{"formula": "Ta(110) with 0.8×10¹⁴ cm⁻² Cl adsorbed on the terrace", "case": "etch step *TaOCl2 + *Cl → TaOCl3(g) (the Ta is an adatom, and takes Cl from the terrace), lateral cell area of 1.23 nm²", "xc": "r²SCAN+rVV10", "Ta-Cl separation at the saddle point (bond formed in the reaction) [Å]": 3.12, "lower bound on the magnitude of the transition-state imaginary frequency [1/cm]": 65}
{"formula": "adsorbate-free Co(0001)", "case": "reaction TaCl5 → TaCl4* + Cl* (dissociative adsorption), 0.84 nm² slab cell", "xc": "r²SCAN+rVV10", "transition-state interatomic distance of the Ta–Cl bond broken in the reaction [Å]": 2.86, "lower bound on the TS imaginary frequency [1/cm]": 76}